Simulation summary

SrTe₂ [I4/mcm, no. 140] by r²SCAN+SOC (remark: The undoped crystal's own electrons and holes change the coefficient by 10 μV/K or more up to 10¹⁸ per cm³ at 600 K and up to 10¹⁹ at 900 K, and the second set's often at heavier doping and lower temperature too. Those values, of which some even have their sign reversed, hang on the gap, and on giving electrons and holes the same relaxation time. r2SCAN usually makes a gap too narrow. HSE06 gives these bands a gap of 0.84 eV) -> undoped conductivity over relaxation time (300 K) 0.00025 ×10¹⁸ per Ω m s, undoped conductivity over relaxation time (600 K) 0.089 ×10¹⁸ per Ω m s, undoped conductivity over relaxation time (900 K) 0.80 ×10¹⁸ per Ω m s
Lu2Co(SO4)2(TeO3)2 [P-1], at 300 K by r²SCAN+U -> frequency below which heat is carried in 100 nm grains (50%) 44 cm-1, frequency below which heat is carried in 100 nm grains (90%) 163 cm-1
Ba2ZnSe2F2 [P-4m2] by r2SCAN -> vibrational free energy (50 K) 27 meV/atom, vibrational free energy (100 K) 22 meV/atom, vibrational free energy (200 K) 1 meV/atom, vibrational free energy (298 K) -32 meV/atom, vibrational free energy (600 K) -177 meV/atom, vibrational free energy (1000 K) -428 meV/atom
Na₂PtO₂ [Immm, no. 71], T = 300 K by r2SCAN -> lattice thermal conductivity within one 100 nm grain (a) 30 W/(m K), lattice thermal conductivity within one 100 nm grain (b) 7.5 W/(m K), lattice thermal conductivity within one 100 nm grain (c) 4.2 W/(m K)